[DFT (PBEsol)] intermetallic AuPd3 (Cmmm): B0 = 196 GPa